DFT results

Calculations on LiBaAgSiTe₄ (space group I4̄) with HSE06+D3 yield a magnetization M of 0.0 μB/atom.
With r2SCAN+U+rVV10, we obtain for Ni₆GeO₈ (space group Fm3̄m) a magnetization M of 0.0 μB/atom.
With HSE06 hybrid DFT, we obtain for CaO (calcium oxide) a magnetization M of 0.0 μB/atom.
Calculations on Zr₂TiAu₄ (space group I4mm) with r2SCAN meta-GGA yield a magnetization M of 0.0 μB/atom.
Calculations on TiNb₂SbTe₆ (space group Fmm2) with r2SCAN meta-GGA yield a magnetization M of 0.0 μB/atom.
With HSE06+D3, we obtain for AgScP₂S₆ (space group P3̄1c) a magnetization M of 0.0 μB/atom.
Calculations on CaPtAuRhO₆ (space group P2/m) with r2SCAN meta-GGA yield a magnetization M of 0.0 μB/atom.
With r2SCAN+rVV10, we obtain for Lu₂O₂S (lutetium oxysulfide) (space group P3̄m1) a magnetization M of 0.0 μB/atom.
With r2SCANh, we obtain for InTaO₃ (space group R3m) a magnetization M of 0.0 μB/atom.
With r2SCAN+rVV10, we obtain for spinel MgRh₂O₄ a magnetization M of 0.0 μB/atom.
Calculations on Ba(IO₃)₂·H₂O (space group P1̄) with r2SCAN+rVV10 yield a magnetization M of 0.0 μB/atom.
With r2SCAN meta-GGA, we obtain for Ti₈Ta₅N₁₅ (space group P1̄) a magnetization M of 0.0 μB/atom.